Calculated properties

originally adsorbate-free amorphous HfO2 following an uptake of 10.0 HBr per nm², removal of one surface atom as HfBr4(g), 1.20 nm² cell / HSE06//r²SCAN+rVV10 (remark: not checked against measurements; a rebuilt layer, which a real surface needn't reach; an upper bound; one patch of a glass that a learned potential made) / E_rem, lowest value among the sites found, any ligands sourced from the surface 0.71 eV
Si(110), with one H on each top Si atom, after replacing 7.2 H per nm² by F, removal of one surface atom as SiF2(g), 1.25 nm² cell / rev-vdW-DF2//r²SCAN+rVV10 (remark: not checked against measurements; an upper bound) / E_rem, lowest value among the sites found, any ligands sourced from the surface 3.08 eV